DFT results

At the r2SCAN level, thortveitite-type magnesium pyroarsenate (space group C2/m) shows a hole effective mass m$_{h}$* harmonically averaged over directions of 1.387 m_e and a median of the optical transition energies of 11.20 eV. According to PBEsol, Ba$_{7}$Y$_{3}$O$_{2}$ (space group Cmmm) has a Debye temperature Θ$_{D}$ from the average sound velocity of 158.4 K.